[HSE06 ΔSCF on r2SCAN+rVV10 geometries] amorphous SiO2 with 4.1 F atoms/nm², Hf atom (bonded to 4 O, and to O of the surface) of intact adsorbed Hf(OMe)4, coverage 0.69 per nm² (remark: not checked against measurements; one small patch, and a learned potential made the glass; the surface is metastable, as it has a lower form; at best metastable, as a reacted form is lower; less sure for a transition metal in a compound): core-level Hf 4f7/2 binding-energy shift relative to Hf bonded to 4 O in gaseous Hf(OMe)4 = 1.01 eV
[DFT-PBEsol] polar orthorhombic (Pca21) HfO2 with Ba on 6.25% of the cation sites and Nb on 12.5% of the cation sites, stress-free, one quasi-random Hf26Nb4Ba2O64 cell, uniform polarization reversal with oxygen crossing the cation planes, through Pbcm (remark: the same calculation in r2SCAN+rVV10 missed its lab check; real films switch at far lower fields): intrinsic coercive field for forward switching, from the steepest slope of the energy path = 14.5 MV/cm, intrinsic coercive field from the maximum slope of the switching path, backward = 15.3 MV/cm
[rev-vdW-DF2] hydroxylated (-111) surface of monoclinic HfO2 with 2.3 terminal OH/nm² and 2.3 bridging OH/nm², band of the bend of OH bonded to Hf (one mode per cell) at the reacting site before the step O-H* + InMe3 → O-InMe2* + CH4, 1.3 nm² cell (remark: not checked against measurements): infrared intensity per cell for polarization perpendicular to the surface = 23 km/mol
[PW6B95-D3(BJ)//ωB97X-D3(BJ)] encounter complex for gas-phase conversion of ReCl5 and Al(CH3)3 into Re(CH3)Cl4 and Al(CH3)2Cl by ligand exchange, triplet (remark: not checked against measurements; strong spin-orbit coupling is left out): ΔH_298 with respect to the isolated reactants = -37.9 kJ/mol
[HISS] diamond-cubic germanium in Fd-3m, cubic, In_Ge–V_Ge, net spin 1 μB at charge -2 and 0 μB at charge -3 (remark: it has rearranged away from the named sites; such values missed their lab check): vertical optical emission energy, conduction band to defect, charge -2 before capture = 0.32 eV, vertical photoionization energy for electron emission from charge state -3 = 0.38 eV, vertical photoluminescence energy for hole capture at charge -3 = 0.68 eV, vertical optical ionization energy, hole to the valence band, initial charge state -2 = 0.74 eV
[r2SCAN+rVV10] bare Ru(0001), band of the antisymmetric In-C stretch of CH3 bonded to In (one mode per cell) at the reacting site after the step InMe3 → InMe2* + Me*, 1.0 nm² cell (remark: the product may have lower forms): average length of the bonds undergoing the stretching vibration = 2.190 angstrom, axial component of the bond's Cartesian interatomic force constant = 7.4 eV/Å²
[r2SCAN+rVV10] WCl5 on hydroxylated β-phase Ga2O3(010), 5.8 terminal and 5.8 bridging OH per nm², coverage 0.73 per nm², intact (remark: a bond of the surface opens): shortest interfacial Cl-Ga bond, adsorbate Cl to substrate Ga = 2.46 angstrom, shortest interfacial W-O bond, adsorbate W to substrate O = 1.76 angstrom, shortest O-H···Cl hydrogen bond length, from surface H to acceptor Cl = 2.06 angstrom, largest W-Cl bond length change upon adsorption = 0.300 angstrom
[LAK with a full core hole on r2SCAN geometries] amorphous mixed oxide of indium, gallium and zinc in the atomic proportions 2:3:1, O atom (of a hydroxyl; neighbours In at 2.19 Å (which has 6 O), In at 2.20 Å (6 O), In at 2.32 Å (5 O); H at 1.005 Å; 1.01 Å from the defect) at interstitial H (charge +1; as a hydroxyl; nearest metals Ga at 2.6 Å, Zn at 2.6 Å, In at 2.7 Å, In at 2.7 Å and In at 2.7 Å), 1 eV broadening, energy scale calibrated to ZnO's measured peak (remark: such values missed their lab check; a learned potential made the glass; the structure isn't a minimum in HSE06; includes a lasting rearrangement of the glass): oxygen K-edge XAS onset (0.25 Mb cross-section threshold) = 533.28 eV, centre of gravity of the oxygen K-edge X-ray absorption spectrum over 528–548 eV = 539.48 eV, photon energy of the 1st of 3 absorption maxima at the oxygen K edge = 534.4 eV, O K-edge NEXAFS peak energy (2nd peak out of 3) = 539.3 eV, O K-edge absorption peak energy (3rd of 3 peaks) = 545.2 eV
[rev-vdW-DF2] adsorbed cyclo[CH(SiI)CHCHCHCH] on tetragonal MoSi2(110) with Mo/Si termination (remark: some starts fell apart, so it may be short-lived): d_Si–C of the adsorbed species = 1.93 angstrom, r_max(C–C), adsorbate-internal bonds = 1.55 angstrom
[r2SCAN on HSE06 geometries] beta-silicon carbide, B_Si–V_Si, 3C polytype, charge -1, spin 1, about Cs symmetry, nucleus: C with 1 B at 1.79 Å and 3 Si at 1.88 Å, 6.25 Å from the atom with the most spin (remark: the ground state is unsure; may be spin-contaminated): spin density integrated over the atom's Voronoi cell = -0.032 electrons
[RPBE on r2SCAN+rVV10 geometries] a shorted capacitor of polar (Pca21) Hf0.5Zr0.5O2 (111) between Rh(111) electrodes, 6 cation planes thick, ordered alloy, fcc Rh strained to fit the film, abrupt single-domain model, polarization counted from cubic fluorite, with 1/2 O removed and 1/2 F added for each outermost cation at its top interface, polarized away from the top interface (remark: the same calculation in HSE06 missed its lab check): electron injection barrier at the electrode from which the polarization points away = 1.56 eV, electron injection barrier at the electrode to which the polarization points = 1.95 eV, Schottky barrier for holes Φ_Bp (P away from the contact) = 2.55 eV, depth of the valence-band maximum below the electrode Fermi level (P toward the interface) = 2.16 eV
[DFT (r2SCAN)] diamond cubic Si in Fd-3m, Bi on Si's site next to interstitial N, in its lowest form at each charge: lowest principal value of the force dipole tensor at defect charge q = 0 (positive when it dilates the crystal) = 9.6 eV, P_2 (q = 0), elastic dipole tensor eigenvalue with P_1 ≤ P_2 ≤ P_3 (positive for expansion) = 10.5 eV, largest eigenvalue of the defect force-dipole tensor at charge 0 (positive when the defect expands the lattice) = 22.0 eV